Computed values

CuRu2 (space group R32)
functional: DFT-PBEsol
ρ0λ along c: 9.477 10⁻¹⁶ Ω m²

Ca3AgSn2 (space group P4/mmm)
functional: DFT-PBEsol
ρ0λ along c: 31.90 10⁻¹⁶ Ω m²

In3SbTe2 (space group P-3m1)
functional: DFT-PBEsol
ρ0λ along c: 18.00 10⁻¹⁶ Ω m²

AuIn2 (space group P4/nmm)
functional: DFT-PBEsol
ρ0λ along c: 10.13 10⁻¹⁶ Ω m²

TaZn5 (space group P-62m), at the lattice parameters of TaAu5
functional: DFT-r2SCAN
ρ0λ along c: 7.003 10⁻¹⁶ Ω m²

Au2MgYZn2 (space group P-3m1)
functional: DFT-r2SCAN
ρ0λ along c: 12.42 10⁻¹⁶ Ω m²

Mg2PtAg (space group P4/mmm)
functional: DFT-r2SCAN
ρ0λ along c: 9.129 10⁻¹⁶ Ω m²

BaGaGeZn2 (space group I-4m2), at the lattice parameters of BaAu2GaGe
functional: DFT-r2SCAN
ρ0λ along c: 21.79 10⁻¹⁶ Ω m²

Ti2Zn (space group P-62m), at the lattice parameters of Ti2Al
functional: DFT-r2SCAN
ρ0λ along c: 14.75 10⁻¹⁶ Ω m²

AgNiP (space group P4/nmm), on the lattice of MgNiP
functional: DFT-PBEsol
ρ0λ along c: 10.40 10⁻¹⁶ Ω m²

In2Ni2SbSn (space group P-4m2), at the lattice parameters of Au2In2SnSb
functional: DFT-PBEsol
ρ0λ along c: 21.39 10⁻¹⁶ Ω m²

AlW2 (space group P63/mmc)
functional: DFT-r2SCAN
ρ0λ along c: 10.02 10⁻¹⁶ Ω m²

AlTi3Zn2 (space group P4/mmm)
functional: DFT-r2SCAN
ρ0λ along c: 19.15 10⁻¹⁶ Ω m²

MgPt2SrZn (space group I-4m2)
functional: DFT-r2SCAN
ρ0λ along c: 11.80 10⁻¹⁶ Ω m²

Mo2Si (space group P4/nmm)
functional: DFT-r2SCAN
ρ0λ along c: 26.77 10⁻¹⁶ Ω m²

AlAu2LiZn (space group P3m1), at the lattice parameters of MgAu2ZnAl
functional: DFT-r2SCAN
ρ0λ along c: 8.017 10⁻¹⁶ Ω m²

CdIn2LaZn (space group I-4m2)
functional: DFT-r2SCAN
ρ0λ along c: 23.50 10⁻¹⁶ Ω m²

CaLaSi4 (space group P-3m1), at the lattice parameters of SrCaSi4
functional: DFT-PBEsol
ρ0λ along c: 33.48 10⁻¹⁶ Ω m²

Al2GaInZn (space group I4mm)
functional: DFT-PBEsol
ρ0λ along c: 13.34 10⁻¹⁶ Ω m²

BaGe2Sn2 (space group I4/mmm)
functional: DFT-r2SCAN
ρ0λ along c: 29.37 10⁻¹⁶ Ω m²

Ag5Zr (space group P4/mmm)
functional: DFT-r2SCAN
ρ0λ along c: 16.80 10⁻¹⁶ Ω m²

BaGa3Rh (space group I4mm)
functional: DFT-r2SCAN
ρ0λ along c: 23.55 10⁻¹⁶ Ω m²

AgLi2Y3 (space group P4/mmm)
functional: DFT-r2SCAN
ρ0λ along c: 21.51 10⁻¹⁶ Ω m²

Cu3Sc2Zn (space group P-3m1), at the lattice parameters of Sc2Ir3Zn
functional: DFT-PBEsol
ρ0λ along c: 9.153 10⁻¹⁶ Ω m²